Simulation summary

Q: What does DFT (r2SCAN) give for tetragonal Sr2Pd4GaSb3 in P-4m2, No. 115?
A: The mean atoms-in-molecules (AIM) charge on Sr is 1.43 e, the mean atoms-in-molecules (AIM) charge on Pd is -0.71 e, the mean atoms-in-molecules (AIM) charge on Ga is 0.23 e and the mean atoms-in-molecules (AIM) charge on Sb is -0.08 e.

Task: estimate the DFT (r2SCAN) result for Y4CuAu3 in Pmm2.
Answer: mean atoms-in-molecules (AIM) charge on Y 1.68 e, mean atoms-in-molecules (AIM) charge on Cu -1.32 e and mean atoms-in-molecules (AIM) charge on Au -1.81 e

Q: What does r²SCAN+rVV10 give for LiRhCl4 in P2/m?
A: The mean atoms-in-molecules (AIM) charge on Li is 0.90 e, the mean atoms-in-molecules (AIM) charge on Rh is 1.01 e and the mean atoms-in-molecules (AIM) charge on Cl is -0.48 e.

Task: estimate the DFT (r2SCAN) result for YScPdAg in F-43m.
Answer: mean atoms-in-molecules (AIM) charge on Y 1.65 e, mean atoms-in-molecules (AIM) charge on Sc 1.53 e, mean atoms-in-molecules (AIM) charge on Pd -1.81 e and mean atoms-in-molecules (AIM) charge on Ag -1.38 e

Task: estimate the DFT (r2SCAN) result for orthorhombic YAu in Pnma, No. 62.
Answer: mean atoms-in-molecules (AIM) charge on Y 1.73 e and mean atoms-in-molecules (AIM) charge on Au -1.73 e

Task: estimate the r²SCAN+U result for CdNiSnO4 in Imma.
Answer: mean atoms-in-molecules (AIM) charge on Cd 1.28 e, mean atoms-in-molecules (AIM) charge on Ni 1.32 e, mean atoms-in-molecules (AIM) charge on Sn 2.51 e and mean atoms-in-molecules (AIM) charge on O -1.28 e

Task: estimate the r²SCAN+rVV10 result for monoclinic C13H19NO2 in Cc, No. 9.
Answer: mean atoms-in-molecules (AIM) charge on C 0.14 e, mean atoms-in-molecules (AIM) charge on H 0.09 e, mean atoms-in-molecules (AIM) charge on O -1.22 e and mean atoms-in-molecules (AIM) charge on N -1.06 e

Q: What does DFT (r2SCAN) give for hexagonal Sc4GeC2S in P-6m2, No. 187?
A: The mean atoms-in-molecules (AIM) charge on Sc is 1.73 e, the mean atoms-in-molecules (AIM) charge on Ge is -1.16 e, the mean atoms-in-molecules (AIM) charge on C is -2.18 e and the mean atoms-in-molecules (AIM) charge on S is -1.38 e.